Calculated properties

- Pmc21 AlInN2(010) [wurtzite (10-10)] on R-3c TeO3(01-12): r2SCAN+rVV10 ideal work of separation (W_sep) 1.96 J m-2, shortest interatomic distance across the interface 2.00 Å, interface dipole barrier -3.74 eV
- SrV2O6 (100)/cubic C (110): r2SCAN+rVV10 ideal work of separation (W_sep) 0.586 J m-2, shortest interatomic distance across the interface 1.38 Å, interface dipole barrier 0.972 eV
- In0.5Ga0.5P/In0.875Ga0.125P on In0.875Ga0.125P(001): HSE06 + spin-orbit coupling conduction band offset of In0.875Ga0.125P with respect to In0.5Ga0.5P -0.222 eV, valence band offset of In0.5Ga0.5P with respect to In0.875Ga0.125P 0.138 eV, theoretical Eg(In0.5Ga0.5P) 1.53 eV, theoretical Eg(In0.875Ga0.125P) 1.45 eV
- Pd (110)/La2O2Te (103), fit 2: r2SCAN+rVV10 shortest interatomic distance across the interface 2.08 Å, interface dipole barrier 1.14 eV
- FeRh (110)/rhombohedral GeTe (11-20): r2SCAN+rVV10 (remark: this method failed a lab check: work of separation) ideal work of separation (W_sep) 2.01 J m-2
- HfS2 (2L): r2SCAN+rVV10 (remark: this method failed a lab check: work of separation) work of adhesion (Wad) 0.271 J m-2
- YScO3 (100) on SiGe (110): r2SCAN+rVV10 with HSE06 band edges valence band offset of YScO3 with respect to SiGe -3.70 eV, conduction band offset of YScO3 with respect to SiGe 1.60 eV
- I4122 CdAs2(100) on Cmce FeSi2(010): r2SCAN+rVV10 ideal work of separation (W_sep) 1.67 J m-2, shortest interatomic distance across the interface 2.31 Å, interface dipole barrier -1.19 eV
- TiC (100)/InP (100): r2SCAN+rVV10 shortest interatomic distance across the interface 1.77 Å, interface dipole barrier -0.726 eV
- LiCoO2 (10-14) on Si (100): r2SCAN+rVV10 with HSE06 band edges valence band offset of LiCoO2 with respect to Si -1.82 eV, conduction band offset of LiCoO2 with respect to Si 1.31 eV
- Fm-3m RbBr(100) on P63mc CdS(10-10), fit 2: r2SCAN+rVV10 with HSE06 band edges valence band offset of RbBr with respect to CdS -0.895 eV, conduction band offset of RbBr with respect to CdS 2.27 eV
- bilayer with WSi2N4 on top of ZrNCl: r2SCAN+rVV10 with HSE06 band edges conduction band offset of WSi2N4 with respect to ZrNCl 1.62 eV
- ZrTe (10-10)/YSe (100): r2SCAN+rVV10 ideal work of separation (W_sep) 0.762 J m-2, shortest interatomic distance across the interface 3.16 Å, work function difference (ZrTe minus YSe) 1.88 eV
- Pbam Bi2Al4O9(001) on Fd-3m Ge(100), fit 3: r2SCAN+rVV10 with HSE06 band edges valence band offset of Bi2Al4O9 with respect to Ge -2.75 eV, conduction band offset of Bi2Al4O9 with respect to Ge 0.442 eV
- bilayer with CdBr2 on top of PdS2: HSE06 with r2SCAN's spin-orbit shift theoretical Eg(PdS2) 2.21 eV, theoretical Eg(CdBr2) 4.38 eV
- Hf solute in Cu at 400 K: r2SCAN free energy of solute segregation to grain boundaries -0.910 eV, E_seg at the most stable site -1.05 eV, lattice volume expansion per solute atom 10.8 Å3
- Ir (100)/cubic CdS (110), fit 4: r2SCAN+rVV10 with HSE06 band edges (remark: this method failed a lab check: a barrier's change between two metals on one substrate) Schottky barrier Φn 0.435 eV, Schottky barrier Φp 1.68 eV
- bilayer with ZrSSe on top of ZrS2: r2SCAN+rVV10 binding energy per unit area 13.7 meV/Å², d_interlayer 3.35 Å, interfacial dipole step ΔV -0.0125 eV
- YSe (100)/Cu2S (101): r2SCAN+rVV10 shortest interatomic distance across the interface 2.63 Å, interface dipole barrier -1.35 eV
- R-3m RbLuS2(0001) on Fm-3m CeO2(111): r2SCAN+rVV10 with HSE06 band edges valence band offset of RbLuS2 with respect to CeO2 2.39 eV, conduction band offset of RbLuS2 with respect to CeO2 2.15 eV
- Pbca PdSe2(001) on P63/m LaBr3(10-11): r2SCAN+rVV10 with HSE06 band edges valence band offset of PdSe2 with respect to LaBr3 2.50 eV
- GaP (110) on BaSiO3 (001): r2SCAN+rVV10 with HSE06 band edges valence band offset of GaP with respect to BaSiO3 3.33 eV, conduction band offset of GaP with respect to BaSiO3 -0.917 eV
- R-3m RbDyS2(10-14) on P3221 SiO2(10-10): r2SCAN+rVV10 with HSE06 band edges (remark: 4f levels left out) valence band offset of RbDyS2 with respect to SiO2 4.53 eV, conduction band offset of RbDyS2 with respect to SiO2 -0.199 eV
- Si (110)/Cr3Si interface: r2SCAN specific interfacial energy 1.76 J m-2
- TaO2 (110)/Ca3SiO (110): r2SCAN+rVV10 with HSE06 band edges (remark: this method failed a lab check: a barrier's change between two metals on one substrate) Schottky barrier Φn 0.953 eV, Schottky barrier Φp -0.399 eV
- KI (100)/RbAlF4 (001): r2SCAN+rVV10 ideal work of separation (W_sep) 0.124 J m-2, shortest interatomic distance across the interface 3.73 Å, interface dipole barrier 0.600 eV
- Pt (100)/YAg (100), fit 3: r2SCAN+rVV10 ideal work of separation (W_sep) 5.18 J m-2, shortest interatomic distance across the interface 2.59 Å, work function difference (Pt minus YAg) 2.42 eV
- CrB (010)/Te2SO7 (010): r2SCAN+rVV10 (remark: this method failed a lab check: work of separation) ideal work of separation (W_sep) 1.58 J m-2
- NaInSe2 (10-14) on PbClF (001): r2SCAN+rVV10 with HSE06 band edges valence band offset of NaInSe2 with respect to PbClF 2.14 eV, conduction band offset of NaInSe2 with respect to PbClF -0.363 eV
- Fm-3m Xe(100) on Fm-3m SrS(100): r2SCAN+rVV10 with HSE06 band edges valence band offset of Xe with respect to SrS -3.18 eV, conduction band offset of Xe with respect to SrS 0.374 eV
- R-3m As(0001) on Pnma SrZnO2(001): r2SCAN+rVV10 shortest interatomic distance across the interface 2.77 Å, interface dipole barrier 0.270 eV
- Co2Si (100)/rhombohedral InSe (0001), fit 2: r2SCAN+rVV10 with HSE06 band edges (remark: this method failed a lab check: a barrier's change between two metals on one substrate) Schottky barrier Φn 0.161 eV, Schottky barrier Φp 0.963 eV